Calculated properties

Compound, Case, Method, Remark, Reaction energy of the ligand's uptake [eV]
α-AlF3(01-12) at its sixfold site, "reaction Al* + F* + Ga(NMe2)3(g) → Al(NMe2)* + GaF(NMe2)2(g) at a top Al atom (originally bonded to 6 F), 1.92 nm² cell", RPBE//r2SCAN+rVV10, not checked against measurements, 0.81